When [Ce(C6H5O7)(H2O)5]+ in aqueous media (dodecahedral, singlet, ligand bound by 1 alcohol O and 2 carboxyl O, protonated at carboxyl O; ligand, in any protonation state: citrate) is calculated with B3LYP-D4/C-PCM with no outer waters, the bond length between Ce and the ligand's alcohol O is 2.096 angstrom, the minimum Ce–O_carboxyl bond distance is 2.275 angstrom, the longest Ce–O(carboxyl) bond length is 2.391 angstrom, the shortest Ce–Ow bond distance is 2.502 angstrom and the longest Ce–water bond distance is 2.560 angstrom.